## InGaZnO4 in the amorphous phase, O atom (bonded to 2 Ga and 1 Zn; 2.45 Å from the defect) at an O vacancy holding one H (charge +1; as H on metal; the missing O was bonded to 2 Ga and 2 Zn; nearest metals Zn at 1.7 Å, Ga at 1.7 Å, Ga at 2.3 Å, Zn at 2.6 Å and Zn at 3.6 Å)
HSE06 on r2SCAN geometries results
remark: such values missed their lab check; a learned potential made the glass
¹⁷O quadrupolar coupling constant C_Q: 4.07 MHz